DFT results

Task: estimate the r2SCAN+rVV10 result for a (010)-oriented surface of CrB-type YSi.
Answer: surface energy 1.2 J/m2

Q: What does DFT-r2SCAN give for a (122)-oriented surface of orthorhombic Co3NbTa2Si3 [Amm2, No. 38]?
A: The surface energy is 2.5 J/m2.

Task: estimate the r2SCAN+rVV10 result for the (100) surface of In4SbAs3 [P21/m] (remark: perhaps lowered by a distortion).
Answer: surface energy 0.5 J/m2

Q: What does DFT-r2SCAN give for the (0001) surface of Bi2W4SeS7Cl6 [P3]?
A: The surface energy is 0.0 J/m2.

Q: What does DFT-PBEsol give for a (010)-oriented surface of orthorhombic PbPtPdMg [Cmcm, No. 63]?
A: The surface energy is 0.6 J/m2.

Task: estimate the DFT-r2SCAN result for a (102)-oriented surface of tetragonal SnZn3Li2S6 [P-421m, No. 113].
Answer: surface energy 0.5 J/m2

Q: What does DFT-r2SCAN give for a (010)-oriented surface of monoclinic BaSi2O2N2 [P21/c, No. 14]?
A: The surface energy is 0.7 J/m2.

Q: What does DFT-r2SCAN give for a (100)-oriented surface of cubic PtMnSb [F-43m, No. 216]?
A: The surface energy is 1.2 J/m2.

Q: What does DFT-r2SCAN give for the (100) surface of Hf2N2Po [P21/c] (remark: perhaps lowered by a distortion)?
A: The surface energy is 0.6 J/m2.

Q: What does r2SCAN+rVV10 give for a (101)-oriented surface of orthorhombic ordered CsCd0.5Zn0.5Bi [Ibam, No. 72]?
A: The surface energy is 0.3 J/m2.

Task: estimate the DFT-r2SCAN result for a (10-1)-oriented surface of triclinic Zr2ThO6 [P-1, No. 2].
Answer: surface energy 1.0 J/m2

Task: estimate the r2SCAN+D4 result for the (201) surface of LaCuI4 [P4/nbm].
Answer: surface energy 0.2 J/m2

Task: estimate the DFT-r2SCAN result for a (10-12)-oriented surface of trigonal Al2BeCo3 [P-3m1, No. 164] (non-spin-polarized).
Answer: surface energy 2.7 J/m2

Q: What does r2SCAN+rVV10 give for a (10-10)-oriented surface of trigonal Al5GaP6 [P31m, No. 157]?
A: The surface energy is 1.0 J/m2.

Task: estimate the DFT-r2SCAN result for the (211) surface of CaMgAlPN4 [I-4].
Answer: surface energy 2.0 J/m2

Task: estimate the r2SCAN+rVV10 result for a (11-2)-oriented surface of monoclinic MnBi7GdGe7Te20 [Cm, No. 8].
Answer: surface energy 0.4 J/m2

Q: What does DFT-r2SCAN give for a (10-10)-oriented surface of rhombohedral ScBi3O6 [R-3, No. 148]?
A: The surface energy is 0.4 J/m2.

Task: estimate the DFT-r2SCAN result for a (001)-oriented surface of tetragonal SnRb [I41/acd, No. 142].
Answer: surface energy 0.2 J/m2

Task: estimate the DFT-r2SCAN result for the (11-24) surface of TbNiSiH2 [P63/mmc] (no spin).
Answer: surface energy 1.5 J/m2

Task: estimate the r2SCAN+rVV10 result for a (1-10)-oriented surface of triclinic YB3O6 [P-1, No. 2].
Answer: surface energy 0.9 J/m2

Task: estimate the r2SCAN+rVV10 result for a (10-1)-oriented surface of monoclinic Ni2NbTe3 [P21/m, No. 11] (non-spin-polarized).
Answer: surface energy 0.2 J/m2

Q: What does r2SCAN+rVV10 give for a (100)-oriented surface of pseudobrookite TiSc2O5?
A: The surface energy is 1.1 J/m2.

Q: What does DFT-r2SCAN give for a (011)-oriented surface of triclinic AlCd8MgAg15Ge7Se32 [P1, No. 1]?
A: The surface energy is 0.3 J/m2.

Q: What does DFT-r2SCAN give for a (211)-oriented surface of cubic Ga2Co2ZrSc3 [Pn-3m, No. 224]?
A: The surface energy is 1.8 J/m2.

Q: What does DFT-r2SCAN give for a (0001)-oriented surface of hexagonal Pt3B [P6322, No. 182]?
A: The surface energy is 1.5 J/m2.

Q: What does r2SCAN+rVV10 give for a (101)-oriented surface of orthorhombic InBF4 [Pnma, No. 62] (remark: perhaps lowered by a distortion)?
A: The surface energy is 0.1 J/m2.

Q: What does DFT-r2SCAN give for a (010)-oriented surface of löllingite (FeAs2) (non-spin-polarized)?
A: The surface energy is 1.4 J/m2.

Task: estimate the DFT-r2SCAN result for the (001) surface of MgSc8(SH)6S10 [C2].
Answer: surface energy 0.4 J/m2

Task: estimate the DFT-PBEsol result for the (102) surface of Ta3Re4Al [I4/mmm].
Answer: surface energy 3.5 J/m2

Task: estimate the DFT-r2SCAN result for a (310)-oriented surface of triclinic Bi10Ge4O23 [P1, No. 1].
Answer: surface energy 0.6 J/m2

Q: What does DFT-r2SCAN give for a (213)-oriented surface of tetragonal Sn8Ga11Mg8As27 [I-4, No. 82] (remark: may be polar)?
A: The surface energy is 0.7 J/m2.

Task: estimate the r2SCAN+rVV10 result for a (112)-oriented surface of orthorhombic AlGe2Se6 [C222, No. 21].
Answer: surface energy 0.3 J/m2